{"formula": "Co₄Ni₃", "sg": "P6₃/m", "case": "neutral Ni vacancy, 28-atom host supercell", "xc": "SOGGA", "density of states N(E) averaged over approximately EF ± 0.4 eV [states/eV per atom]": 1.089, "spin polarisation in the vicinity of the Fermi level [%]": -66.02, "largest on-site spin moment [μ_B]": 1.720}
{"formula": "Ba8LaYO10", "sg": "P4", "xc": "WC", "density of states N(E) averaged over approximately EF ± 0.4 eV [states/eV per atom]": 0.203}
{"formula": "NiB4", "sg": "R-3m", "case": "Ga substituting for B (7-fold site), 1 in 52", "xc": "r2SCAN+SOC", "density of states N(E) averaged over approximately EF ± 0.4 eV [states/eV per atom]": 0.158}
{"formula": "Al₄Zr₂C₅", "sg": "R3̄m", "case": "Au-on-Al substitution (site 1 of 2), 1 of 12 replaced", "xc": "PBEsol", "density of states N(E) averaged over approximately EF ± 0.4 eV [states/eV per atom]": 0.228}
{"formula": "MoAl₅", "sg": "R3̄c", "xc": "OFR2", "density of states N(E) averaged over approximately EF ± 0.4 eV [states/eV per atom]": 0.259}
{"formula": "CaCuAl", "sg": "P31m", "case": "Ga-on-Al substitution, 1 of 9 replaced", "xc": "OFR2", "density of states N(E) averaged over approximately EF ± 0.4 eV [states/eV per atom]": 0.528}
{"formula": "YZn₂Al₂", "sg": "I4/mmm", "case": "In-on-Al substitution, 10% In doping", "xc": "r2SCAN", "density of states N(E) averaged over approximately EF ± 0.4 eV [states/eV per atom]": 0.256}
{"formula": "U₂Ir₂Sn", "sg": "P4/mbm", "case": "neutral U vacancy, 30-atom host supercell", "xc": "TASK", "density of states N(E) averaged over approximately EF ± 0.4 eV [states/eV per atom]": 1.326, "spin polarisation in the vicinity of the Fermi level [%]": 62.61, "total spin moment per cell [μ_B]": 20.23, "largest on-site spin moment [μ_B]": 2.100}
{"formula": "Co₂AgS₄", "sg": "I4₁/amd", "case": "B-on-S substitution, 1 of 16 replaced", "xc": "PBEsol", "density of states N(E) averaged over approximately EF ± 0.4 eV [states/eV per atom]": 0.475}
{"formula": "Ni3PtSi4Ge4", "sg": "I4/mmm", "xc": "r2SCAN", "density of states N(E) averaged over approximately EF ± 0.4 eV [states/eV per atom]": 0.301, "ΔE_mix vs. P4/mmm NiSiGe and P4/mmm PtSiGe [meV per atom]": 8.425}
{"formula": "Sc5ZrIn4", "sg": "P4/mmm", "case": "neutral In-on-Sc antisite (site 3 of 3), 40-atom cell", "xc": "r2SCAN", "density of states N(E) averaged over approximately EF ± 0.4 eV [states/eV per atom]": 0.760}
{"formula": "MgSc₂Au₄Al", "sg": "R3̄m", "xc": "mBEEF", "density of states N(E) averaged over approximately EF ± 0.4 eV [states/eV per atom]": 0.428}